Calculated properties

We ran LDA on r²SCAN+rVV10 geometries on a freestanding (-111)-oriented monoclinic Hf0.5Zr0.5O2 (P21/c) thin film with a thickness of 5 cation layers (interleaved Hf and Zr planes, top and bottom surfaces each with 1 HF adsorbed per 44 Å² cell) (remark: not checked against measurements) and found that its γ_surf (mean of both faces, relative to the crystal and free HF at 0 K) is 0.5 J/m^2, its excess energy over the bulk monoclinic (P21/c) polymorph and free HF molecules at 0 K is 148.9 meV per cation and its average adsorption energy E_ads per HF molecule, referenced to the clean slab (negative if favourable) is -2.193 eV.